{"formula": "nevskite (bismuth monoselenide)", "case": "substitutional antimony impurity at the bismuth site (site 2 of 3), with 16.7% antimony", "xc": "PBE+D3(BJ)", "unit cell dimension a [Å]": 4.197, "c-axis length [Å]": 22.57, "⟨d⟩ from the doped site to its 6 NNs [Å]": 2.918, "atomic volume change ΔΩ/Ω0 [%]": -1.446}
{"formula": "AlGa2As2Sb(11-20) slab", "sg": "P3m1, no. 156", "case": "thickness t = 4.2 Å", "xc": "GGA-PBEsol", "theoretical smallest direct gap [eV]": 1.520}
{"formula": "ordered Sn0.5Ge0.5S", "sg": "Pmc21, no. 26", "case": "freestanding sheet, 1L", "xc": "GGA-PBEsol", "theoretical E_gap [eV]": 1.4}
{"formula": "SnSi5C6", "sg": "P31m", "case": "N substituting for C (site 2 of 3), 1 in 18", "xc": "GGA-PBEsol", "theoretical largest spacing between adjacent energy levels near the Fermi level [eV]": 2.384, "theoretical gap between the highest occupied and lowest unoccupied levels [eV]": 0.000}